## α-quartz GeO2 (P3121), vanadium (V, which isn't a vacancy) on Ge's site
DFT-r2SCAN results
Q_Bader(V), q = +1: 2.34 e
Q_Bader(V), q = 0: 2.17 e
Q_Bader(V), q = -1: 1.93 e